DFT results

Within HSE06, a (100)-oriented AuRbS2 surface (Cmcm) (11.4 Å thick) is found to have a mean distance to the nearest neighbour of 2.577 Å, a distance between the film's outermost nuclei of 8.448 Å and a shortest distance between two atoms of 2.338 Å.
Within LDA, a (100)-oriented SnAg3 surface (I4/mmm) (4.2 Å thick) (remark: doubtful: the k-mesh, or the interpolation on it, may be too coarse) is found to have a work function of 4.61 eV.
Within LDA, a (001)-oriented AgS2 surface (Pa-3) (15.3 Å thick) is found to have a computed band gap of 0.00 eV.
PdRbCsH4 (P-4n2) was studied in BLYP, where its bulk modulus equals 11 GPa.
Within PBEsol, Sb substituting for Si in SrRh2SiGe (Cmme) (1 in 6) is found to have a density of states within about 0.4 eV of the Fermi level of 0.540 states/eV per atom.
PdBa2PH (P2_1/m) was studied in PBEsol, where its lowest optical phonon at the zone centre (negative if imaginary) equals 54.52 cm⁻¹.
Within HISS, the (001) surface of LaAuS2 (Pmma) (11.5 Å film) is found to have an electron affinity of 3.40 eV.
Bi incorporated on the P sublattice (Bi_P) in Ca2Cs2PAs (P4mm) (x_Bi = 12.5%) was studied in HSE06, where its lattice constant a equals 5.171 Å, its lattice constant c equals 8.274 Å, its mean distance from the doped site to its 4 nearest neighbours equals 3.209 Å and its change in volume per atom equals 1.909 %.
ZnMgSSe (Cm) was studied in RS-DDH, where its computed widest gap near the Fermi level equals 3.509 eV and its computed gap between filled and empty levels equals 3.509 eV.
Within r2SCAN+rVV10, TiCu2Li2S4 (I-42m) is found to have a volume of 18.6 Å³/atom.
Within LDA, a substitutional Li impurity (Li_Ag) in 2H-Ag (x_Li = 6.25%) is found to have a density of states within about 0.4 eV of the Fermi level of 0.291 states/eV per atom.
A neutral Te vacancy (next to 1 Mg, 2 Pb and 3 Sn) in MgPbSn2Te4 (P2/m) (32-atom cell, from the pure elements) was studied in r2SCAN, where its defect formation energy equals 2.25 eV.
Within LDA, Zn6Au2Ir (C2/m) (remark: doubtful: it includes the strain energy of another functional's geometry) is found to have an energy of formation of -0.25 eV/atom.
Within HISS, ordered InP0.4Sb0.6 (Immm) is found to have a computed band gap of 0.00 eV.
Neutral S on the W site (S_W) (site 2 of 3) in MoW3S2Te6 (Pmm2) (48-atom supercell) was studied in optB88-vdW, where its computed gap between filled and empty levels equals 0.186 eV.
Within HSEsol, a (010)-oriented RuTi3 surface (Immm) (8.9 Å thick) is found to have a density of states within about 0.2 eV of the Fermi level of 0.666 states/eV per atom.